Calculated properties

We ran DFT-r2SCAN on the (101) surface of Ga2Sn2Bi in I4/mmm (7.5 Å film) (remark: doubtful) and found that its D(E) averaged from about 0.2 eV below to about 0.2 eV above EF is 0.390 states/eV per atom.
We ran r2SCAN+D3(BJ)-ATM on a (010) slab of Ca2VO4 in Pbam (13.7 Å film) and found that its maximum local spin moment is 0.852 μ_B.